{"formula": "Rb4SeTe", "sg": "R-3m", "xc": "vdW-DF3-opt1", "elastic constant C33 [GPa]": 22.75, "elastic constant C44 [GPa]": 6.41, "Poisson's ratio (Hill average)": 0.327, "longitudinal speed of sound in a polycrystal [km/s]": 2.611, "transverse speed of sound in a polycrystal [km/s]": 1.325, "elastic Debye temperature [K]": 124.0}
{"formula": "ordered Sn0.1Ge0.9", "sg": "I-4m2, no. 119", "xc": "PBEsol", "elastic constant C33 [GPa]": 104.7, "elastic constant C44 [GPa]": 50.87, "Poisson's ratio (Hill average)": 0.232, "Vickers hardness (empirical estimate) [GPa]": 6.241, "longitudinal speed of sound in a polycrystal [km/s]": 4.705, "transverse speed of sound in a polycrystal [km/s]": 2.779}
{"formula": "Ti4Zr", "sg": "I4/m", "xc": "PBEsol", "elastic constant C33 [GPa]": 131.6, "elastic constant C44 [GPa]": 59.68, "Drude plasma energy (mean over directions) [eV]": 3.600, "Drude plasma energy (in the basal plane) [eV]": 3.648, "Drude plasma energy (along c) [eV]": 3.502, "resistivity times mean free path, ρλ (mean over directions) [10⁻¹⁶ Ω m²]": 11.10}
{"formula": "ScZrO", "sg": "P4/nmm, no. 129", "xc": "PBEsol", "elastic constant C33 [GPa]": 190.9, "elastic constant C44 [GPa]": 74.79, "Drude plasma energy (mean over directions) [eV]": 4.105, "Drude plasma energy (in the basal plane) [eV]": 3.730, "Drude plasma energy (along c) [eV]": 4.767, "resistivity times mean free path, ρλ (mean over directions) [10⁻¹⁶ Ω m²]": 11.58}
{"formula": "RbMgH2F", "sg": "P4/mmm, no. 123", "xc": "CAM-B3LYP", "elastic constant C33 [GPa]": 107.4, "elastic constant C44 [GPa]": 47.11, "Poisson's ratio (Hill average)": 0.193, "longitudinal speed of sound in a polycrystal [km/s]": 5.470, "transverse speed of sound in a polycrystal [km/s]": 3.374, "elastic Debye temperature [K]": 463.9}
{"formula": "Sc2AgSi2", "sg": "P4/mbm, no. 127", "xc": "PBEsol", "elastic constant C33 [GPa]": 166.9, "elastic constant C44 [GPa]": 92.61, "Poisson's ratio (Hill average)": 0.237, "longitudinal speed of sound in a polycrystal [km/s]": 6.427, "transverse speed of sound in a polycrystal [km/s]": 3.772, "elastic Debye temperature [K]": 481.5}
{"formula": "PtPd5", "sg": "P-6m2, no. 187", "xc": "PBEsol", "elastic constant C33 [GPa]": 314.9, "elastic constant C44 [GPa]": 33.80, "Drude plasma energy (mean over directions) [eV]": 6.137, "Drude plasma energy (in the basal plane) [eV]": 6.433, "Drude plasma energy (along c) [eV]": 5.499, "resistivity times mean free path, ρλ (mean over directions) [10⁻¹⁶ Ω m²]": 4.484}
{"formula": "Sn4PbSi3", "sg": "R3m, no. 160", "xc": "HISS", "elastic constant C33 [GPa]": 128.6, "elastic constant C44 [GPa]": 32.63, "Poisson's ratio (Hill average)": 0.243, "longitudinal speed of sound in a polycrystal [km/s]": 4.386, "transverse speed of sound in a polycrystal [km/s]": 2.555, "elastic Debye temperature [K]": 274.2}
{"formula": "CdBi2HfO6", "sg": "R3", "xc": "PBEsol", "elastic constant C33 [GPa]": 108.2, "elastic constant C44 [GPa]": 29.63, "Poisson's ratio (Hill average)": 0.374, "longitudinal speed of sound in a polycrystal [km/s]": 3.824, "transverse speed of sound in a polycrystal [km/s]": 1.714, "elastic Debye temperature [K]": 236.2}
{"formula": "ordered Sn0.5Ge0.2Si0.3", "sg": "R3m, no. 160", "xc": "PBEsol", "elastic constant C33 [GPa]": 111.0, "elastic constant C44 [GPa]": 26.24, "Poisson's ratio (Hill average)": 0.290, "Vickers hardness (empirical estimate) [GPa]": 3.934, "longitudinal speed of sound in a polycrystal [km/s]": 4.216, "transverse speed of sound in a polycrystal [km/s]": 2.293}
{"formula": "Mg3BN3", "sg": "P4/mmm, no. 123", "xc": "rVV10", "elastic constant C33 [GPa]": 267.3, "elastic constant C44 [GPa]": 28.04, "Poisson's ratio (Hill average)": 0.296, "longitudinal speed of sound in a polycrystal [km/s]": 8.333, "transverse speed of sound in a polycrystal [km/s]": 4.483, "elastic Debye temperature [K]": 671.9}
{"formula": "ScNi2P2", "sg": "P-3m1, no. 164", "xc": "PBEsol", "elastic constant C33 [GPa]": 203.9, "elastic constant C44 [GPa]": 66.40, "Drude plasma energy (mean over directions) [eV]": 4.569, "Drude plasma energy (in the basal plane) [eV]": 4.571, "Drude plasma energy (along c) [eV]": 4.564, "resistivity times mean free path, ρλ (mean over directions) [10⁻¹⁶ Ω m²]": 11.13}
{"formula": "La3Zn2", "sg": "I4/mmm, no. 139", "xc": "PBEsol", "elastic constant C33 [GPa]": 48.01, "elastic constant C44 [GPa]": 28.68, "Drude plasma energy (mean over directions) [eV]": 3.386, "Drude plasma energy (in the basal plane) [eV]": 3.799, "Drude plasma energy (along c) [eV]": 2.352, "resistivity times mean free path, ρλ (mean over directions) [10⁻¹⁶ Ω m²]": 17.36}
{"formula": "ZrTiAg", "sg": "P4/mmm, no. 123", "xc": "PBEsol", "elastic constant C33 [GPa]": 143.3, "elastic constant C44 [GPa]": 71.55, "Drude plasma energy (mean over directions) [eV]": 3.279, "Drude plasma energy (in the basal plane) [eV]": 3.082, "Drude plasma energy (along c) [eV]": 3.641, "resistivity times mean free path, ρλ (mean over directions) [10⁻¹⁶ Ω m²]": 16.92}
{"formula": "SiO2", "sg": "I4_1/amd, no. 141", "xc": "r2SCAN", "elastic constant C33 [GPa]": 379.2, "elastic constant C44 [GPa]": 178.1, "Poisson's ratio (Hill average)": 0.229, "longitudinal speed of sound in a polycrystal [km/s]": 11.07, "transverse speed of sound in a polycrystal [km/s]": 6.567, "elastic Debye temperature [K]": 1059, "measured": "SiO2 (amorphous): Poisson's ratio = 0.17, transverse speed of sound = 3764 m/s (293 K), Debye temperature = 499.3 K (298 K, from elastic constants, resonance); SiO2 (amorphous, fused quartz): longitudinal speed of sound = 5970 m/s, or 5.97 km/s (ultrasound)"}
{"formula": "LaPt4Pd", "sg": "P-6m2", "xc": "PBEsol", "elastic constant C33 [GPa]": 346.6, "elastic constant C44 [GPa]": 77.49, "Drude plasma energy (mean over directions) [eV]": 4.539, "Drude plasma energy (in the basal plane) [eV]": 4.077, "Drude plasma energy (along c) [eV]": 5.344, "resistivity times mean free path, ρλ (mean over directions) [10⁻¹⁶ Ω m²]": 11.81}
{"formula": "Rh2CuAl3", "sg": "P3m1, no. 156", "xc": "PBEsol", "elastic constant C33 [GPa]": 325.6, "elastic constant C44 [GPa]": 66.72, "Drude plasma energy (mean over directions) [eV]": 4.424, "Drude plasma energy (in the basal plane) [eV]": 5.083, "Drude plasma energy (along c) [eV]": 2.657, "resistivity times mean free path, ρλ (mean over directions) [10⁻¹⁶ Ω m²]": 11.88}
{"formula": "ordered SiSe0.5S1.5", "sg": "P-3m1, no. 164", "xc": "LDA", "elastic constant C33 [GPa]": 31.15, "elastic constant C44 [GPa]": 10.42, "highest zone-centre vibration of the computed cell [cm⁻¹]": 547.3, "energy of mixing from SiS2 and SiSe2 in the P-3m1 structure [meV/atom]": 11.12, "Poisson's ratio (Hill average)": 0.216}
{"formula": "Hf2WN3", "sg": "I4/mmm", "xc": "PBEsol", "elastic constant C33 [GPa]": 622.5, "elastic constant C44 [GPa]": 50.13, "Drude plasma energy (mean over directions) [eV]": 7.598, "Drude plasma energy (in the basal plane) [eV]": 8.889, "Drude plasma energy (along c) [eV]": 3.891, "resistivity times mean free path, ρλ (mean over directions) [10⁻¹⁶ Ω m²]": 6.690}
{"formula": "CdSiBr6", "sg": "R-3, no. 148", "xc": "SG4", "elastic constant C33 [GPa]": 60.13, "elastic constant C44 [GPa]": 14.88, "Poisson's ratio (Hill average)": 0.267, "longitudinal speed of sound in a polycrystal [km/s]": 2.951, "transverse speed of sound in a polycrystal [km/s]": 1.664, "elastic Debye temperature [K]": 184.7}
{"formula": "TiPtS2Se2", "sg": "P-3m1, no. 164", "xc": "rVV10", "elastic constant C33 [GPa]": 41.06, "elastic constant C44 [GPa]": 14.18, "Poisson's ratio (Hill average)": 0.271}
{"formula": "V3Ag2", "sg": "I4/mmm, no. 139", "xc": "PBEsol", "elastic constant C33 [GPa]": 167.6, "elastic constant C44 [GPa]": 64.47, "Poisson's ratio (Hill average)": 0.349, "longitudinal speed of sound in a polycrystal [km/s]": 5.142, "transverse speed of sound in a polycrystal [km/s]": 2.475, "elastic Debye temperature [K]": 339.7}
{"formula": "LaIr2SiAs", "sg": "I4mm, no. 107", "xc": "PBEsol", "elastic constant C33 [GPa]": 231.1, "elastic constant C44 [GPa]": 91.11, "Drude plasma energy (mean over directions) [eV]": 3.794, "Drude plasma energy (in the basal plane) [eV]": 3.246, "Drude plasma energy (along c) [eV]": 4.702, "resistivity times mean free path, ρλ (mean over directions) [10⁻¹⁶ Ω m²]": 18.25}
{"formula": "Ti3C2N", "sg": "P-3m1, no. 164", "xc": "HSE06", "elastic constant C33 [GPa]": 598.3, "elastic constant C44 [GPa]": 223.2, "Poisson's ratio (Hill average)": 0.188, "longitudinal speed of sound in a polycrystal [km/s]": 10.71, "transverse speed of sound in a polycrystal [km/s]": 6.635, "elastic Debye temperature [K]": 1020}
{"formula": "Ba2Sr2Bi2O", "sg": "I4/mmm, no. 139", "xc": "vdW-DF3-opt1", "elastic constant C33 [GPa]": 62.07, "elastic constant C44 [GPa]": 19.60, "highest zone-centre vibration of the computed cell [cm⁻¹]": 248.4, "Poisson's ratio (Hill average)": 0.261, "longitudinal speed of sound in a polycrystal [km/s]": 3.345, "transverse speed of sound in a polycrystal [km/s]": 1.903}
{"formula": "Hf2SnN MAX phase", "sg": "P63/mmc", "xc": "PBEsol", "elastic constant C33 [GPa]": 271.1, "elastic constant C44 [GPa]": 98.13, "Poisson's ratio (Hill average)": 0.281, "longitudinal speed of sound in a polycrystal [km/s]": 4.675, "transverse speed of sound in a polycrystal [km/s]": 2.579, "elastic Debye temperature [K]": 337.4}
{"formula": "CaY2InN", "sg": "P4/mmm, no. 123", "xc": "HSE06", "elastic constant C33 [GPa]": 146.7, "elastic constant C44 [GPa]": 67.98, "Poisson's ratio (Hill average)": 0.172, "longitudinal speed of sound in a polycrystal [km/s]": 5.758, "transverse speed of sound in a polycrystal [km/s]": 3.623, "elastic Debye temperature [K]": 420.2}
{"formula": "SrPt6B2", "sg": "P6/mmm, no. 191", "xc": "PBEsol", "elastic constant C33 [GPa]": 407.5, "elastic constant C44 [GPa]": 17.37, "Poisson's ratio (Hill average)": 0.382}
{"formula": "NbPd5Zn", "sg": "P4/mmm, no. 123", "xc": "HSE06", "elastic constant C33 [GPa]": 204.0, "elastic constant C44 [GPa]": 89.87, "Poisson's ratio (Hill average)": 0.296, "longitudinal speed of sound in a polycrystal [km/s]": 4.992, "transverse speed of sound in a polycrystal [km/s]": 2.685, "elastic Debye temperature [K]": 356.9}
{"formula": "Sc3Ru2Tl", "sg": "P4/mmm", "xc": "PBEsol", "elastic constant C33 [GPa]": 123.0, "elastic constant C44 [GPa]": 52.87, "Poisson's ratio (Hill average)": 0.308, "longitudinal speed of sound in a polycrystal [km/s]": 4.634, "transverse speed of sound in a polycrystal [km/s]": 2.440, "elastic Debye temperature [K]": 310.0}
{"formula": "LaSc2NO2", "sg": "P-3m1, no. 164", "xc": "PBEsol", "elastic constant C33 [GPa]": 311.6, "elastic constant C44 [GPa]": 129.7, "Drude plasma energy (mean over directions) [eV]": 4.243, "Drude plasma energy (in the basal plane) [eV]": 4.570, "Drude plasma energy (along c) [eV]": 3.498, "resistivity times mean free path, ρλ (mean over directions) [10⁻¹⁶ Ω m²]": 18.85}
{"formula": "SrNiBr6", "sg": "R-3m, no. 166", "xc": "PBEsol", "elastic constant C33 [GPa]": 62.06, "elastic constant C44 [GPa]": 20.58, "Poisson's ratio (Hill average)": 0.265, "longitudinal speed of sound in a polycrystal [km/s]": 2.500, "transverse speed of sound in a polycrystal [km/s]": 1.413, "elastic Debye temperature [K]": 153.8}